First-principles data

A neutral Hf vacancy (6-fold site) in Hf3Co3Ga (Cmcm) (42-atom cell) was studied in r2SCAN meta-GGA, where its near-Fermi-level density of states (DOS, window half-width ≈ 0.4 eV) equals 0.758 states/eV per atom. Within r2SCAN+rVV10, neutral Zn_{Fe} in Fe2ZnAl (P4/mmm) (32 atoms/cell) is found to have a near-Fermi-level density of states (DOS, window half-width ≈ 0.4 eV) of 0.512 states/eV per atom, a near-E_F spin polarization of -34.27 % and a maximum local spin moment of 2.696 Bohr magnetons. Within HSE06 hybrid DFT, neutral V_{Si} in La4Si3 (I-43d) (28 atoms/cell) is found to have a near-Fermi-level density of states (DOS, window half-width ≈ 0.4 eV) of 0.580 states/eV per atom. Within DFT (PBEsol), Ge_{Nb} in cubic perovskite BaNbO3 (with 25% germanium) is found to have a near-Fermi-level density of states (DOS, window half-width ≈ 0.4 eV) of 0.291 states/eV per atom.